{"formula": "YHf4Ru5(101)", "sg": "P4/mmm", "case": "12.7-Å-thick slab", "xc": "r²SCAN+SOC", "remark": "doubtful: it includes the strain energy of another functional's geometry", "surface energy [J/m2]": 2.69}
{"formula": "PdPb2", "sg": "I4/mcm", "case": "(100) surface, 17.2 Å film", "xc": "rev-vdW-DF2", "remark": "doubtful: it includes the strain energy of another functional's geometry", "surface energy [J/m2]": 0.65}
{"formula": "Hf6InN(11-20)", "sg": "R-3", "case": "4.2-Å-thick slab", "xc": "r2SCAN", "surface energy [J/m2]": 2.04}
{"formula": "V3AgS6(11-20)", "sg": "R-3", "case": "5.5-Å-thick slab", "xc": "vdW-DF-cx", "remark": "doubtful: it includes the strain energy of another functional's geometry", "surface energy [J/m2]": 0.62}
{"formula": "ordered Rb0.5K0.5PtO2(010)", "sg": "Amm2", "case": "11.8-Å-thick slab", "xc": "r²SCAN+rVV10", "remark": "doubtful: it includes the strain energy of another functional's geometry", "surface energy [J/m2]": 0.27}
{"formula": "Li4SrBi2(10-10)", "sg": "R-3m", "case": "4.1-Å-thick slab", "xc": "PBEsol", "surface energy [J/m2]": 0.69}
{"formula": "MnGe4Se5(100)", "sg": "I4", "case": "8.7-Å-thick slab", "xc": "LDA", "remark": "doubtful: it includes the strain energy of another functional's geometry", "surface energy [J/m2]": 0.47}
{"formula": "VAgAl2(110)", "sg": "P4/mmm", "case": "9.7-Å-thick slab", "xc": "r2SCAN", "surface energy [J/m2]": 1.57}
{"formula": "TaNbNi(100)", "sg": "Fddd", "case": "6.3-Å-thick slab", "xc": "SG4", "remark": "doubtful: it includes the strain energy of another functional's geometry", "surface energy [J/m2]": 2.77}
{"formula": "SrPdAuSi2(100)", "sg": "I-4m2", "case": "6.5-Å-thick slab", "xc": "r2SCAN", "surface energy [J/m2]": 1.02}
{"formula": "YHOSe(110)", "sg": "P21/m", "case": "12.5-Å-thick slab", "xc": "HISS", "remark": "doubtful: it includes the strain energy of another functional's geometry", "surface energy [J/m2]": 0.96}
{"formula": "Pt3Cu4Al(11-20)", "sg": "R3m", "case": "4.1-Å-thick slab", "xc": "PBEsol", "surface energy [J/m2]": 1.93}
{"formula": "LaPdGeP", "sg": "P4/nmm", "case": "(100) surface, 12.5 Å film", "xc": "HSE06", "remark": "doubtful: it includes the strain energy of another functional's geometry", "surface energy [J/m2]": 1.16}
{"formula": "LaFeSi2(11-20)", "sg": "R-3m", "case": "7.8-Å-thick slab", "xc": "PBEsol", "remark": "doubtful", "surface energy [J/m2]": 1.57}
{"formula": "Ta2AuAl", "sg": "I4/mmm", "case": "(100) surface, 9.7 Å film", "xc": "r²SCAN+SOC", "remark": "doubtful: it includes the strain energy of another functional's geometry", "surface energy [J/m2]": 2.37}
{"formula": "KBiSTe(11-20)", "sg": "R3m", "case": "4.3-Å-thick slab", "xc": "SG4", "remark": "doubtful: it includes the strain energy of another functional's geometry", "surface energy [J/m2]": 0.22}
{"formula": "LaAg2Sn2(100)", "sg": "I4/mmm", "case": "4.5-Å-thick slab", "xc": "r²SCAN+SOC", "surface energy [J/m2]": 0.96}
{"formula": "Y6MnAs2", "sg": "P-62m", "case": "(10-10) surface, 20.2 Å film", "xc": "r2SCAN", "surface energy [J/m2]": 0.85}
{"formula": "Zr2TaSi2(100)", "sg": "P4/mbm", "case": "10.2-Å-thick slab", "xc": "HSE06", "remark": "doubtful: it includes the strain energy of another functional's geometry", "surface energy [J/m2]": 2.83}
{"formula": "Mg4In4Sn(001)", "sg": "I4/mmm", "case": "4.4-Å-thick slab", "xc": "HSE06", "remark": "doubtful: it includes the strain energy of another functional's geometry", "surface energy [J/m2]": 0.57}
{"formula": "ZrPtIn", "sg": "F-43m", "case": "(110) surface, 11.2 Å film", "xc": "SG4", "remark": "doubtful: it includes the strain energy of another functional's geometry", "surface energy [J/m2]": 1.53}
{"formula": "NbAu4(001)", "sg": "I4/mmm", "case": "10.2-Å-thick slab", "xc": "r²SCAN+SOC", "remark": "doubtful: it includes the strain energy of another functional's geometry", "surface energy [J/m2]": 0.97}
{"formula": "CoNiZn2(110)", "sg": "Fm-3m", "case": "8.0-Å-thick slab", "xc": "BEEF-vdW", "remark": "doubtful: it includes the strain energy of another functional's geometry", "surface energy [J/m2]": 1.52}
{"formula": "La3Rh2In3", "sg": "P-62m", "case": "(10-10) surface, 6.6 Å film", "xc": "PET-OMat-S (machine-learned potential)", "surface energy [J/m2]": 0.76}